r2SCAN+rVV10 predicts that the YPdGeSi (131) surface (Cmcm) has a work function of 4.11 eV.